According to r²SCAN, Mn4Si3 [I222] has a largest atom-resolved magnetic moment of 3.27 μB, a spontaneous magnetization of 1.40 T, a modulus of the electron spin polarization P(E_F) of 37 % and a ferromagnetic stabilization energy relative to the lowest competing magnetic order of 9 meV per magnetic atom.